Simulation summary

r2SCAN meta-GGA predicts that lanthanum titanium phosphide (La₃TiP₅) (No. 193) has a calculated density of 5.31 g/cm^3, an E_compound − E_competing phases of 89 meV per atom, a crystal binding energy relative to isolated atoms of 5.15 eV atom⁻¹ and a DOS(E_F) of 0.24 per eV per atom. r2SCAN meta-GGA predicts that NdInVN3 (P4/nmm) has a calculated density of 6.86 g/cm^3. r2SCAN meta-GGA gives lithium technetium oxide (LiTcO₄) (No. 216) a calculated density of 1.88 g/cm^3, an E_compound − E_competing phases of 27 meV per atom and a crystal binding energy relative to isolated atoms of 4.97 eV atom⁻¹. r2SCAN meta-GGA gives titanium vanadium nitride (TiVN₂) (No. 166) a calculated density of 5.68 g/cm^3, an E_compound − E_competing phases of 27 meV per atom, a crystal binding energy relative to isolated atoms of 6.35 eV atom⁻¹ and a DOS(E_F) of 0.12 per eV per atom. r2SCAN meta-GGA predicts that niobium tungsten cobalt boride (NbW₂CoB₃) (No. 63) has a calculated density of 12.48 g/cm^3, a crystal binding energy relative to isolated atoms of 7.05 eV atom⁻¹ and a DOS(E_F) of 0.471 per eV per atom. r2SCAN+rVV10 gives ErY3Cu4Ge4 (Pm) a calculated density of 7.28 g/cm^3, an E_compound − E_competing phases of 3 meV per atom and a DOS(E_F) of 0.19 per eV per atom. r2SCAN meta-GGA gives Zn3O (P2221) a calculated density of 6.75 g/cm^3, an E_compound − E_competing phases of 38 meV per atom, a crystal binding energy relative to isolated atoms of 2.59 eV atom⁻¹ and a DOS(E_F) of 0.10 per eV per atom. r2SCAN meta-GGA gives intermetallic BaLa₅Ir₃ (No. 12) a calculated density of 7.33 g/cm^3, an E_compound − E_competing phases of 9 meV per atom, a crystal binding energy relative to isolated atoms of 5.42 eV atom⁻¹ and a DOS(E_F) of 0.59 per eV per atom. DFT (PBEsol) gives Ni2Pd2H (P4/mmm) a calculated density of 10.36 g/cm^3 and a DOS(E_F) of 1.41 per eV per atom. r2SCAN+U gives lithium aluminum vanadium oxide (LiAlV₂O₄) (No. 10) a calculated density of 4.67 g/cm^3 and an E_compound − E_competing phases of 94 meV per atom. r2SCAN meta-GGA predicts that barium silver tungsten telluride (Ba₂Ag₂WTe₅) (No. 2) has a calculated density of 6.48 g/cm^3, an E_compound − E_competing phases of 72 meV per atom, a crystal binding energy relative to isolated atoms of 3.77 eV atom⁻¹ and a DOS(E_F) of 0.09 per eV per atom. r2SCAN+rVV10 predicts that BiGaO2(CO3) (Cmcm) has a calculated density of 6.49 g/cm^3, an E_compound − E_competing phases of 142 meV per atom and a crystal binding energy relative to isolated atoms of 4.99 eV atom⁻¹. r2SCAN+U predicts that cesium barium iron oxide (Cs₂BaFe₁₂O₂₀) (No. 202) has a calculated density of 4.13 g/cm^3. r2SCAN+U+rVV10 gives Ba₈MgCdSc₂Ru₂Mo₂O₂₄ (No. 25) a calculated density of 6.44 g/cm^3 and an E_compound − E_competing phases of 6 meV per atom. r2SCAN+rVV10 predicts that GeSb₂Se₇ (No. 2) has a calculated density of 4.92 g/cm^3, an E_compound − E_competing phases of 41 meV per atom and a crystal binding energy relative to isolated atoms of 3.05 eV atom⁻¹. r2SCAN meta-GGA predicts that intermetallic RbKPt (No. 194) has a calculated density of 5.61 g/cm^3, an E_compound − E_competing phases of 149 meV per atom and a crystal binding energy relative to isolated atoms of 2.44 eV atom⁻¹. r2SCAN meta-GGA predicts that Ta2ON2 (Pca21) has a calculated density of 11.79 g/cm^3, an E_compound − E_competing phases of 45 meV per atom and a crystal binding energy relative to isolated atoms of 7.47 eV atom⁻¹. r2SCAN meta-GGA predicts that chromium nitride (CrN) (No. 221) has a calculated density of 5.88 g/cm^3, a crystal binding energy relative to isolated atoms of 4.35 eV atom⁻¹ and a DOS(E_F) of 0.388 per eV per atom. In the lab, CrN (cubic, Fm-3m) shows a density of 6.14 g/cm³ (theoretical density). In the lab, CrN (rock-salt, Fm-3m) shows a cohesive energy of 5.15 eV per atom. r2SCAN+rVV10 gives yttrium niobium sulfide (Y₂NbS₅) (No. 62) (treated as non-magnetic) a calculated density of 4.59 g/cm^3, a crystal binding energy relative to isolated atoms of 5.75 eV atom⁻¹ and a DOS(E_F) of 0.884 per eV per atom. r2SCAN+rVV10 gives YCu5S4 (P-3m1) a calculated density of 5.30 g/cm^3, an E_compound − E_competing phases of 119 meV per atom, a crystal binding energy relative to isolated atoms of 4.40 eV atom⁻¹ and a DOS(E_F) of 0.22 per eV per atom. r2SCAN meta-GGA predicts that V₄MnNiIrSn (No. 47) has a calculated density of 9.24 g/cm^3, an E_compound − E_competing phases of 134 meV per atom, a crystal binding energy relative to isolated atoms of 4.87 eV atom⁻¹ and a DOS(E_F) of 0.62 per eV per atom. r2SCAN+U gives InTi2RuO5 (Pmma) a calculated density of 5.41 g/cm^3, an E_compound − E_competing phases of 109 meV per atom and a DOS(E_F) of 0.18 per eV per atom. r2SCAN meta-GGA gives Mg3ScN3 (P1) a calculated density of 3.17 g/cm^3, an E_compound − E_competing phases of 80 meV per atom and a crystal binding energy relative to isolated atoms of 4.56 eV atom⁻¹. r2SCAN meta-GGA predicts that intermetallic NaMg₂ (No. 227) has a calculated density of 1.43 g/cm^3, a crystal binding energy relative to isolated atoms of 1.41 eV atom⁻¹ and a DOS(E_F) of 0.411 per eV per atom.